Calculated properties

compound; space group; case; theory; remark; result
trigonal Mg₂CdO₃; P3̄m1, trigonal; (101̄0)-plane biaxial strain: +1.6%; PBEsol; doubtful; lattice thermal conductivity κ_L along c at 300 K 5.573 W m-1 K-1
tetragonal Ti₂Ni₃Al; P4/mmm, tetragonal; -; PBEsol; -; heat of formation -0.48 eV/atom
Ca2Sn4Se5S; Cmmm; -; PBEsol; -; mean interatomic distance between selenium and its 6 nearest neighbouring atoms 2.961 Å
In3AlP2Sb2; P3m1; on the lattice of Ga3AlP2Sb2; HSE06; -; computed minimum direct band gap 0.354 eV